Crystal & Space group & Case & Theory & Remark & D(E) averaged from about 0.4 eV below to about 0.4 eV above EF [states/eV per atom] \\
\hline
4H-Ag & - & - & LDA & doubtful & 0.279 \\
C2SiTa & No. 186 & - & rSCAN & - & 0.333 \\
BaMg4Si3 & No. 123 & neutral native Mg interstitial (Mg_i), 32-atom cell & PBE+D4 & - & 0.215 \\
TiNbAlC & P-6m2 & Sn substituting for Al (next to 6 Al and 6 Ti), 25% Sn & r2SCAN & - & 0.342 \\
C3GeSi4 & No. 38 & As atom occupying a Ge lattice site (As_Ge), 1 in 4 & PBEsol & - & 0.099 \\
Ba2NbO6Zr & No. 123 & neutral vacancy on the O sublattice (V_O) (next to 1 Nb and 1 Zr), 30-atom cell & PBEsol & - & 0.270 \\
Cu4SO3 & - & sheet & PBEsol & doubtful: the average over energy may be far from the value at the Fermi level itself, and can even change the other way & 0.454 \\
PtSn4 & Ccce & Pd substituting for Pt, 25% Pd & r2SCAN & - & 0.334 \\
CaP3 & No. 12 & - & TPSS & - & 0.043 \\
RuPd2NiGe2 & P-4m2 & Au substituting for Pd, 1 in 8 & r2SCAN & doubtful & 0.629 \\
TaNbW2O8 & Cmm2 & - & PBE & - & 0.365 \\
TaTe4W & No. 187 & Br atom occupying a Te lattice site (Br_Te) (next to 3 W), under -3% of biaxial strain in the (0001) plane, 25% Br & revPBE & doubtful & 0.874 \\
body-centered cubic Nb & - & - & PBE & - & 1.391 \\
ScTaMo4 & F-43m & W substituting for Mo, 25% W & WC & - & 0.536 \\
CaZn5 & No. 191 & - & MS2 & doubtful & 0.330 \\
PdPtTe2 & Pm & Al substituting for Pt (site 2 of 3), 25% Al & PBE & - & 0.279 \\